Calculated properties

LAK on r²SCAN geometries run on am-Ga2O3, Ga atom (bonded to 5 O; 3.48 Å from the defect) at interstitial H (charge -1; as a hydroxyl; nearest metals Ga at 2.3 Å, Ga at 2.5 Å, Ga at 2.7 Å, Ga at 2.8 Å and Ga at 3.0 Å) (remark: such values missed their lab check; a learned potential made the glass; metals trap two of the electrons; includes a lasting rearrangement of the glass) finished: NQCC C_Q for Ga-71 = -12.2 MHz
r²SCAN run on a-In-Ga-O (cation ratio In:Ga = 1:2), Ga atom (bonded to 4 O at 1.81 to 1.84 Å), defect-free, quenched sample 8 (remark: such values missed their lab check; a learned potential made the glass) finished: NQCC C_Q for Ga-71 = -10.1 MHz, ηQ = 0.70